Computed values

r2SCAN meta-GGA run on RuIr3O8 (space group Immm) finished: net magnetic moment = 0.0 μB per atom